DFT results

* TiCoRhSi (Cmme), 1 + 1 superlattice: PBEsol mean bond length at the Co site for 12-fold coordination 2.588 Å
* Co2Cu2NiAg (Cm), 2 + 2 superlattice: PBEsol mean bond length at the Co site for 12-fold coordination 2.533 Å, mean bond length at the Cu site for 12-fold coordination 2.570 Å